Calculated properties

reaction Ru(CH3)Cp(CO)2(g) + 8 CH3CH(CH3)OH(g) → Ru(s) + 8 CH3C(CH3)O(g) + 2 CO(g) + 6 CH4(g) by CCSD(T) with measured sublimation enthalpies -> ΔH_rxn(298 K) 0.03 eV
reaction Cu(acac)2(g) → Cu(s) + 3/2 Hacac(g) + 1/2 CH2CO(g) + 1/2 C2H2(g) + 1/2 CO(g), Hacac: acetylacetone (enol), acac: acetylacetonate by ωB97M-V with measured sublimation enthalpies (remark: this method missed its lab check) -> ΔH_rxn(298 K) 1.57 eV
reaction NiCp(NO)(g) + 1/3 Si3H8(g) → NiSi(s) + 2/3 CpH(g) + 1/6 CH2CHCCH(g) + CO(g) + NH3(g) by ωB97M(2) with measured sublimation enthalpies and rev-vdW-DF2's formation energy of the solid (remark: the same calculation in ωB97M-V missed its lab check) -> ΔH_rxn(298 K) -2.58 eV
reaction NiCp2(g) → Ni(s) + 5 C2H2(g) by CCSD(T) with measured sublimation enthalpies -> ΔH_rxn(298 K) 8.99 eV
overall reaction MoF6 (g) + 2SiCl4 (g) + 7H2 (g) → MoSi2 (s) + 8HCl (g) + 6HF (g) by CCSD(T) with measured sublimation enthalpies and rev-vdW-DF2's formation energy of the solid -> ΔH_rxn(298 K) 3.23 eV
the reaction Pt(CH3)2(cod)(g) + 10 HCOOH(g) → Pt(s) + 20 CO(g) + 19 H2(g), cod: 1,5-cyclooctadiene by CCSD(T) with measured sublimation enthalpies -> ΔH_rxn(298 K) 14.49 eV
the reaction Co(iPr-amd)2(g) → Co(s) + 3/2 HiPr-amd(g) + 1/2 CH3CH(CH3)NCCH2(g) + 1/2 CH3CN(g) + 1/4 C2H4(g), HiPr-amd: N,N'-diisopropylacetamidine, iPr-amd: N,N'-diisopropylacetamidinate by ωB97M-V with measured sublimation enthalpies (remark: this method missed its lab check) -> ΔH_rxn(298 K) 0.55 eV
reaction Rh(C2H4)2(acac)(g) + 47/4 O2(g) → Rh(s) + 9 CO2(g) + 15/2 H2O(g), acac: acetylacetonate by ωB97M(2) with measured sublimation enthalpies (remark: the same calculation in ωB97M-V missed its lab check) -> ΔH_rxn(298 K) -51.75 eV
the reaction 5/3 AlH3(N(CH3)3)(g) + WCl5(g) → W(s) + 5/3 AlCl3(g) + 5/3 N(CH3)3(g) + 5/2 H2(g) by ωB97M-V with measured sublimation enthalpies (remark: this method missed its lab check) -> ΔH_rxn(298 K) -5.25 eV
reaction Ti(CH3)2Cp2(g) + 10 SiH2Cl2(g) → TiSi(s) + CpH(g) + 2 SiHCl3(g) + 7 SiCl2(g) + 7 CH4(g) by ωB97M(2) with measured sublimation enthalpies and rev-vdW-DF2's formation energy of the solid (remark: the same calculation in ωB97M-V missed its lab check) -> ΔH_rxn(298 K) 4.02 eV
the reaction Ir(CH2CHCH2)(CO)3(g) + 19/2 O3(g) → Ir(s) + 6 CO2(g) + 2 H2(g) + 19/2 O2(g) + 1/2 H2O(g) by ωB97M-V with measured sublimation enthalpies (remark: this method missed its lab check) -> ΔH_rxn(298 K) -39.44 eV
reaction NiCp(NO)(g) + 2 Al(CH3)3(g) + H2(g) → NiAl(s) + AlCp(g) + CO(g) + 1/2 N2(g) + 5 CH4(g) by ωB97M-V with measured sublimation enthalpies and rev-vdW-DF2's formation energy of the solid (remark: this method missed its lab check) -> ΔH_rxn(298 K) -5.83 eV